{"compound": "cesium silver nickel chloride Cs3Ag2NiCl9", "space_group": "P-3m1", "method": "r²SCAN+U+rVV10", "3p orbital population per Cl atom (occupied states)": 5.6, "normalized first moment of the occupied Cl 3p projected density of states about EF [eV]": -2.14}
{"compound": "intermetallic Ca6Ga2Bi", "space_group": "Immm", "method": "r²SCAN", "6p orbital population per Bi atom (occupied states)": 4.7, "normalized first moment of the occupied Bi 6p projected density of states about EF [eV]": -2.54}